Calculated properties

Ba6Ag5 [Immm]
functional: revTPSS
magnetic moment per atom: 0.00 Bohr magnetons per atom

Na₂Ti₂Si₂O₉ [Pbcn]
functional: r2SCAN
magnetic moment per atom: 0.00 Bohr magnetons per atom

BiCdS2Cl [Pnma]
functional: r2SCAN
magnetic moment per atom: 0.00 Bohr magnetons per atom

CaPtCd₂ [Cmcm]
functional: r2SCAN
magnetic moment per atom: 0.00 Bohr magnetons per atom

ullmannite (NiSbS)
functional: r2SCAN
magnetic moment per atom: 0.00 Bohr magnetons per atom

CaMg14CrO16 [Pmmm]
functional: HSE06
remark: the magnetic order is undecided
magnetic moment per atom: 0.12 Bohr magnetons per atom

ZrTiB4 [P6/mmm]
functional: r²SCAN+rVV10
magnetic moment per atom: 0.00 Bohr magnetons per atom

MgTa₄₄B₉₀ [C2/m]
functional: r2SCAN
magnetic moment per atom: 0.00 Bohr magnetons per atom

Ce₂Ni₄Ga₃ [C2/m]
functional: r2SCAN
remark: the magnetic order is undecided
magnetic moment per atom: 0.00 Bohr magnetons per atom

LaNi₄Ga₆ [P6̄m2]
functional: r2SCAN
magnetic moment per atom: 0.00 Bohr magnetons per atom

NiZrO₃ [R3̄]
functional: r²SCAN+U
magnetic moment per atom: 0.00 Bohr magnetons per atom

Cd₂SnSiAs₄ [I4̄]
functional: HSEsol
magnetic moment per atom: 0.00 Bohr magnetons per atom

Na₂Al₂O(BO₃)₂ [P3̄1c]
functional: r2SCAN
magnetic moment per atom: 0.00 Bohr magnetons per atom

paralstonite BaCa(CO₃)₂
functional: r²SCAN+rVV10
magnetic moment per atom: 0.00 Bohr magnetons per atom

MgZr₄N [C2/c]
functional: r2SCAN
remark: the magnetic order is undecided
magnetic moment per atom: 0.13 Bohr magnetons per atom

GdCd₃ [P6₃/mmc]
functional: r2SCAN
magnetic moment per atom: 0.00 Bohr magnetons per atom

MnAl7W12O48 [P1]
functional: r2SCAN
remark: the magnetic order is undecided
magnetic moment per atom: 0.06 Bohr magnetons per atom

Ca₇SnGe₁₆O₄₀ [Cm]
functional: r²SCANh
magnetic moment per atom: 0.00 Bohr magnetons per atom

CuGaSeS [I212121]
functional: r2SCAN
magnetic moment per atom: 0.00 Bohr magnetons per atom

chalcopyrite-type ZnGeP₂
functional: r²SCANh
magnetic moment per atom: 0.00 Bohr magnetons per atom

PtTiO₄ [I4₁md]
functional: r2SCAN
magnetic moment per atom: 0.00 Bohr magnetons per atom

Y₁₆TaMo₁₅O₄₈ [P1̄]
functional: HSE06
remark: the magnetic order is undecided
magnetic moment per atom: 0.01 Bohr magnetons per atom

HgGa4P4Se [R3m]
functional: r2SCAN
magnetic moment per atom: 0.00 Bohr magnetons per atom

Ag₂Al₂TeS₃ [C2]
functional: r²SCAN+rVV10
magnetic moment per atom: 0.00 Bohr magnetons per atom